DFT results

1. La2Pt3Al4Si [P-4m2]: r2SCAN L* 77, a* 3, CIE 1976 b* coordinate 2, C*$_{ab}$ 3
2. HfTaGe [Pnma]: r2SCAN atomic volume 18.1 Å3/atom
3. Tl$_3$AgU$_2$Te$_6$ [C2/m]: r2SCAN+rVV10 plasma frequency ω$_p$ 0.64 eV, Fermi velocity v$_F$ (rms) 1.72 ×10⁵ m/s, bulk resistivity × electron mean free path 224 ×10⁻¹⁶ Ω m², smallest intraband plasma frequency 0.22 eV, maximum plasma energy ħω_p 0.99 eV, figure of merit ρλ along the optimal transport axis 101 ×10⁻¹⁶ Ω m²
4. La$_2$Al [Pnma]: r2SCAN La-5d N(E$_F$) per eV per La atom 0.78, La-4f N(E$_F$) per eV per La atom 0.097, Al-3p N(E$_F$) per eV per Al atom 0.32